Calculated properties

r2SCAN meta-GGA gives Mn₂RuSn [I4̄m2] a bulk modulus B_0 of 135 GPa. r2SCAN meta-GGA gives Ni8Sn [I4/mmm] a bulk modulus B_0 of 196 GPa. r2SCAN+U gives K₃Li₂Ti₂F₁₁ [C2/m] a bulk modulus B_0 of 52 GPa. r2SCAN meta-GGA predicts that Cu₃Be [Fm3̄m] has a bulk modulus B_0 of 161 GPa. r2SCAN meta-GGA predicts that Co₃Cu₃H₂ [P3̄m1] has a bulk modulus B_0 of 171 GPa. r2SCAN+rVV10 gives LiMgZnAlTe₄ [I4̄] a bulk modulus B_0 of 38 GPa. r2SCAN+U predicts that CaTiF₄ [R3̄m] has a bulk modulus B_0 of 103 GPa. r2SCAN meta-GGA predicts that Ti₃AlN [Cmcm] has a bulk modulus B_0 of 156 GPa. r2SCAN meta-GGA gives CaIn₂ [P6₃/mmc] a bulk modulus B_0 of 45 GPa. r2SCAN meta-GGA predicts that Ta₄Co₈CuAl₃ [Pm3̄m] has a bulk modulus B_0 of 206 GPa. r2SCAN meta-GGA predicts that orthorhombic YFeO₃ has a bulk modulus B_0 of 193 GPa. r2SCAN meta-GGA gives Pt₂FeGa [I4/mmm] a bulk modulus B_0 of 210 GPa. r2SCAN+rVV10 predicts that HgZnSe₂ [R3m] has a bulk modulus B_0 of 59 GPa. r2SCAN meta-GGA predicts that Zr4NbWN6 [Pm] has a bulk modulus B_0 of 288 GPa. r2SCAN meta-GGA gives MgZnTe₂ [I4̄2d] a bulk modulus B_0 of 43 GPa. r2SCAN+rVV10 gives NiTeO₃ [R3̄] a bulk modulus B_0 of 43 GPa. r2SCAN meta-GGA gives BeFeS₂ [R3m] a bulk modulus B_0 of 75 GPa. r2SCAN+U gives ZnNiRuO₄ [Imm2] a bulk modulus B_0 of 183 GPa. r2SCAN meta-GGA predicts that Zr₄Mn₇Be [P3̄m1] has a bulk modulus B_0 of 78 GPa. r2SCAN meta-GGA predicts that Li4SbN3 [Ibca] has a bulk modulus B_0 of 84 GPa. r2SCAN+U gives Fe₃AlO₆ [Pna2₁] a bulk modulus B_0 of 194 GPa. r2SCAN+rVV10 gives Mg2(CH2O2N)(BO3) [P21] a bulk modulus B_0 of 26 GPa. r2SCAN+U predicts that BaRuF5 [P212121] has a bulk modulus B_0 of 56 GPa. r2SCAN meta-GGA predicts that Zr₃O [Cmmm] has a bulk modulus B_0 of 134 GPa. r2SCAN meta-GGA gives LaNdCo₂ [R3m] a bulk modulus B_0 of 43 GPa. r2SCAN meta-GGA predicts that FeNb₅O₁₄ [C2/m] has a bulk modulus B_0 of 168 GPa. r2SCAN meta-GGA predicts that Mn₃Pd₄Te₄ [P4̄3m] has a bulk modulus B_0 of 84 GPa. GGA-PBEsol predicts that ScHf₂O₆ [P6̄2m] has a bulk modulus B_0 of 252 GPa. r2SCAN+rVV10 gives chalcopyrite BeCN₂ a bulk modulus B_0 of 335 GPa. GGA-PBEsol gives Ba₆Tc₅O₁₈ [R3̄m] a bulk modulus B_0 of 141 GPa. r2SCAN meta-GGA predicts that LiBC [P63/mmc] has a bulk modulus B_0 of 159 GPa. r2SCAN+rVV10 gives TlBi₂AsTe₂ [P3̄m1] a bulk modulus B_0 of 44 GPa.